First-principles data

At the r²SCAN level, InGaAs2 [P3m1] (1 + 1 superlattice) shows a Hill shear modulus of 34.32 GPa, an E_VRH of 86.93 GPa, a Poisson's ratio (Voigt–Reuss–Hill average) of 0.267, a Vickers hardness H_V from an empirical formula of 5.182 GPa, a polycrystalline longitudinal elastic wave velocity v_l of 4.460 km s⁻¹ and a transverse acoustic velocity v_T in polycrystalline form of 2.516 km s⁻¹. At the LC-ωPBE level, RbGdSeS [P2/m] shows a maximum atom-resolved spin moment of 6.992 μ_B.